First-principles data

crystal  space group  method  calculated E$_{gap}$ [eV]
MgV2F6  P21  r²SCAN+U  2.92
KLaW2O8  P4/nnc  HSE  5.92
LuLiO$_{2}$  I4$_{1}$/amd  HSE  6.03
gamma-UNa$_{2}$F$_{6}$  -  HSE  3.63